DFT results

CN adsorbed on the η2-phase CuAl (001) surface, Al/Cu-terminated, in the b < c < a cell setting, surface cell area 1.23 nm² by optB88-vdW//rev-vdW-DF2 (remark: not checked against measurements; the surface itself rearranges) => mean formation energy per adsorbate at 5.7 per nm², referenced to CH4(g), NH3(g) and H2(g) 2.01 eV
CH3C/Rh(100), surface cell area 1.16 nm² by RPBE//rev-vdW-DF2 => E_f per adsorbate at 10.3 nm⁻² (average, referenced to CH4(g) and H2(g)) 2.45 eV